We ran PBEsol on BaHf<sub>4</sub>O<sub>9</sub> in Pmmn and found that its electron effective mass is 0.53 electron masses. When Sr<sub>3</sub>AsClBr<sub>2</sub> in P4/mmm (+0.5% biaxial strain in the (001) plane) is calculated with LAK, the volume is 34.9 Å³ per atom. We ran HSE06 on HfRu<sub>5</sub>Si<sub>4</sub> in P4/mmm and found that its volume is 13.1 Å³ per atom. When Cs3KRb2O6 in No. 44 (biaxial ε∥ = +2.4%, (001) plane) is calculated with SevenNet-l3i5 (machine-learned potential), the energy relative to the unstrained cell is 4.185 meV/atom and the mean in-plane stress, positive in tension is 1.058 GPa. When Y<sub>2</sub>MgAl in P4/mmm is calculated with PBEsol, the density is 3.880 g/cm³, the mean distance to the nearest neighbour is 3.143 Å, the lattice constant a is 3.642 Å, the lattice constant c is 7.391 Å and the mean distance from the Mg site to its 8 nearest neighbours is 3.226 Å. When Pd<sub>3</sub>Cd<sub>7</sub> in Im-3m is calculated with HSE06 (remark: doubtful: it includes the strain energy of another functional's geometry), the formation energy is -0.27 eV per atom. When Y6IrO12 in R-3 (+1.5% uniaxial strain along [0001]) is calculated with r2SCAN, the theoretical band gap is 0.99 eV. We ran r2SCAN on HfZr<sub>5</sub>C<sub>6</sub> in C2/m (+2.25% biaxial strain in the (100) plane) and found that its longest distance from C to its first shell of neighbours is 2.391 Å and its strain normal to the (100) plane is -1.174 %.